Simulation summary

PBEsol gives CuAg3Zn2Si2S8 (P1) (+1% uniaxial strain along [010]) a conduction-band effective mass of 0.20 m_0.

HLE17 gives C13H16Ru (P212121) (at 8 GPa) a conduction-band effective mass of 4.79 m_0.

r2SCAN gives Ca2Ta2O7 (Fd-3m) (+1% uniaxial strain along [110]) a conduction-band effective mass of 0.71 m_0.

HSE06 predicts that ZnMgAsO4F (C2/c) has a conduction-band effective mass of 0.38 m_0.

r²SCAN+D3(BJ) predicts that Ga5Al3TeSe7 (P3m1) (at 3 GPa) has a conduction-band effective mass of 0.44 m_0.

r²SCAN+D3(BJ)-ATM gives AgSbS16F6 (C2/c) (at 2 GPa) (remark: doubtful) a conduction-band effective mass of 1.61 m_0.

r²SCAN+rVV10 gives C28H24N2O4S4 (P-1) (at 3 GPa) a conduction-band effective mass of 1.52 m_0.

PBEsol gives Sr2ZrTiO6 (P4/mmm) (on the lattice of Ca2ZrTiO6) (remark: doubtful) a conduction-band effective mass of 0.64 m_0.

EV93 gives Au2HgSiSeTe3 (P1) (remark: doubtful) a conduction-band effective mass of 0.32 m_0.

SG4 predicts that LiAg2TaSe4 (I-4) (remark: doubtful) has a conduction-band effective mass of 0.79 m_0.

SG4 gives α-PbO (+4.5% shear strain between [100] and [001]) a conduction-band effective mass of 0.32 m_0.

HSE06+D3 gives H6SeSBr2 (R3m) (-1% biaxial strain in the (0001) plane) a conduction-band effective mass of 0.37 m_0.